First-principles data

Task: estimate the r2SCAN+rVV10 result for trigonal Gd2CBr2 (P-3m1).
Answer: μ_0M 1.34 T

Q: What does r²SCAN give for orthorhombic Zr6Co5Ni (Immm)?
A: The μ_0M is 0.23 T and the spin polarization at the Fermi level is 26 %.

Q: What does r2SCAN+U give for trigonal TlGaUBr6 (P-31c)?
A: The μ_0M is 0.067 T.

Q: What does r2SCAN+rVV10 give for trigonal RbKPuCl6 (P-31c)?
A: The μ_0M is 0.15 T.

Task: estimate the r2SCAN+U result for triclinic Ba2MgV2Si4O14 (P1).
Answer: μ_0M 0.15 T

Task: estimate the r²SCAN result for tetragonal PaTcPO (P4/nmm).
Answer: μ_0M 0.15 T and spin polarization at the Fermi level -48 %

Task: estimate the r²SCAN result for orthorhombic UPu2N4 (Pbam).
Answer: μ_0M 1.13 T and spin polarization at the Fermi level 100 %

Q: What does r2SCAN+U give for orthorhombic TlCaCrF6 (Imma)?
A: The μ_0M is 0.25 T.

Task: estimate the r2SCAN+U result for rhombohedral Co2FeSnO6 (R3).
Answer: μ_0M 0.23 T

Q: What does r2SCAN+U+rVV10 give for triclinic Tl6Fe3Cl14 (P1)?
A: The μ_0M is 0.070 T.

Task: estimate the r²SCAN result for monoclinic CuReF6 (Cc).
Answer: μ_0M 0.23 T

Task: estimate the r²SCAN result for orthorhombic SrCuCrS3 (Cmcm).
Answer: μ_0M 0.31 T

Task: estimate the r2SCAN+U result for triclinic SrMnNpO5 (P-1).
Answer: μ_0M 0.57 T

Task: estimate the r2SCAN+rVV10 result for monoclinic Ba6PdP2N (P2_1/c).
Answer: μ_0M 0.035 T and spin polarization at the Fermi level 68 %

Q: What does r2SCAN+rVV10 give for monoclinic MnH2Se2 (C2/m)?
A: The μ_0M is 0.37 T and the spin polarization at the Fermi level is 99 %.

Task: estimate the r²SCAN result for tetragonal Sr3CaGa (P4_2/mnm).
Answer: μ_0M 0.002 T and spin polarization at the Fermi level -2 %